{"formula": "BaAg3In", "sg": "#107", "xc": "SCAN+rVV10", "density of states within about 0.4 eV of the Fermi level [states/eV per atom]": 0.450}